Computed values

CuZrGeAs (P4/nmm, tetragonal) / r²SCAN / mean net atomic charge of Zr from Bader analysis 1.60 e / mean net atomic charge of Cu from Bader analysis -0.17 e / mean net atomic charge of Ge from Bader analysis -0.81 e / mean net atomic charge of As from Bader analysis -0.63 e
GaAuMgCa (Cmc21, orthorhombic) / r²SCAN / formation energy from the elements -0.59 eV per atom
Cu5Pd (C2/m, monoclinic) / r²SCAN / plasma frequency 7.12 eV / root-mean-square Fermi velocity 8.93 ×10⁵ m/s / ρλ 8.95 ×10⁻¹⁶ Ω m² / plasma frequency along the direction where it is lowest 6.75 eV / largest principal value of ωp 7.80 eV / best-axis ρλ 7.79 ×10⁻¹⁶ Ω m²
C12H9GdN2O8 (Cc) / r2SCAN+rVV10 / depth of the other spin channel's band edge below the valence band maximum 0.00 eV / opposite-spin conduction band edge above the CBM 0.01 eV
Li5TcO5 (C2/m) / r²SCAN / m*_DOS (electrons) 2.5 m0 / effective density of states in the conduction band at 300 K 1e+20 cm⁻³ / energy separation to the next conduction band of the same spin 0.80 eV / mh* 4.7 m0 / valence band DOS mass 9.9 m0 / effective valence band density of states (300 K) 7.9e+20 cm⁻³
V3AsO9 (Cc, monoclinic) / r²SCAN / effective mass of electrons 2.40 m0
NZP-type CsZr2P3O12 / r²SCAN / m*_DOS (electrons) 6.0 m0 / effective density of states in the conduction band at 300 K 3.7e+20 cm⁻³ / energy offset of the second conduction band from the first 0.00 eV / mh* 8.0 m0 / valence band DOS mass 6.6 m0 / effective valence band density of states (300 K) 4.2e+20 cm⁻³
BaRh2SnP (I4mm) / r²SCAN / real part of the dielectric function at 633 nm 3.7 / imaginary part of the relative permittivity at 633 nm 16
KFrI2 (R-3m, rhombohedral) / r2SCAN+rVV10 / E above hull 38 meV atom⁻¹ / mass density 4.22 g cm⁻³ / formation energy E_f calculated with spin–orbit coupling (SOC) -1.669 eV per atom
BiAg2Na4P (Amm2, orthorhombic) / r2SCAN+SOC / valence-band spin splitting 0.00 meV / linear-in-k valence-band spin-splitting parameter 0.09 eV Å / conduction-band spin splitting 61 meV / coefficient α of the linear-in-k spin splitting in the conduction band 0.67 eV Å
InBi3S6 (Cmc21, orthorhombic) / r2SCAN+rVV10 / mean net atomic charge of Bi from Bader analysis 1.43 e / mean net atomic charge of In from Bader analysis 1.32 e / mean net atomic charge of S from Bader analysis -0.94 e
ZnCa2Sb2 (Ibam, orthorhombic) / r2SCAN+rVV10 / ratio of bulk modulus to shear modulus 1.99 / longitudinal sound velocity 4.09 km/s / transverse sound velocity 2.24 km/s / Debye velocity 2.50 km/s / Debye temperature (ΘD) 246 K / minimum lattice thermal conductivity κ_min 0.52 W/m-K